Calculated properties

## Sn at an Ru site in a-Ru46W28N26, mean over sites
PBEsol on r2SCAN geometries results
remark: not checked against measurements; a learned potential made the glass; only 1 site gave a value; sites were chosen for an easy hop of the host's atom
binding energy to a neighbouring Ru vacancy (positive if they attract): 0.81 eV